Simulation summary

Formula  System  Functional  Remark  log10 of the reverse rate constant in s⁻¹ at 400 °C
bare TiN(100)  reaction [C4H9S]* + WCl5 → Cl* + [C4H9S]WCl4 at a full inhibitor layer of butanethiol (bound by BuSH → C4H9S* + ½ H2; 5.6 per nm²), 1.78 nm² cell, gas at 10 Pa  transition-state theory on rev-vdW-DF2//r2SCAN+rVV10  not checked against measurements; from a constrained structure, not a true saddle; in the adsorbed product the ligand only bridges to the surface; other bonds change too; the reference layer relaxed to a lower form; the top may be a constrained point on the way into the layer; with estimated vibrations  1.4